Computed values

HfVO4 (C2/m)
functional: r²SCAN+U
formation energy per atom: -3.1 eV per atom

CuGa2Al2 (I4/mmm)
functional: vdW-DF-cx
formation energy per atom: 0.0 eV per atom

Cs3ZrTeBr5 (Cmmm)
functional: r²SCAN+rVV10
formation energy per atom: -1.8 eV per atom

CdSiP2 chalcopyrite, spin-paired calculation
functional: r2SCAN
formation energy per atom: -0.3 eV per atom
measured: CdSiP2 (I-42d): formation enthalpy -108.8 kJ/mol

MgTi2N3 (Fddd)
functional: r2SCAN
formation energy per atom: -1.7 eV per atom

WO3 (P31m), no spin
functional: r2SCAN
formation energy per atom: -2.3 eV per atom
measured: WO3 (P21/c): formation enthalpy -201.45 kcal/mol (298 K, yellow form)

AgZn2BO4 (I-42m)
functional: r2SCAN
formation energy per atom: -1.6 eV per atom

ordered Sn0.25Ge0.75B3 (Ima2)
functional: r2SCAN
formation energy per atom: 0.0 eV per atom